First-principles data

r2SCAN on HSE06 geometries gives a Li-for-Zn substitution paired with a F-for-O substitution in InGaZnO4 (indium gallium zinc oxide) (No. 10) (Ga and Zn ordered in rows, charge +2, spin 1, on the O site with 3 In and 1 Zn at a mean 2.12 Å, about C1 symmetry, nucleus: In with 6 O at 2.14 to 2.23 Å, 4.56 Å from the atom with the most spin) (remark: the isotropic part lacks core polarization) an isotropic ¹¹⁵In hyperfine coupling a of -23.3 MHz and an axial ¹¹⁵In hyperfine coupling b (A∥ = a + 2b) of 0.35 MHz.

PBEsol on HSE06 geometries gives N in an interstitial position in bixbyite indium sesquioxide (charge +1, spin 1, about C1 symmetry, nucleus: In with 6 O at 2.09 to 2.36 Å and 1 N at 2.33 Å, 2.33 Å from the atom with the most spin) (remark: the isotropic part lacks core polarization) an isotropic ¹¹⁵In hyperfine coupling a of -7.92 MHz and an axial ¹¹⁵In hyperfine coupling b (A∥ = a + 2b) of 3.84 MHz.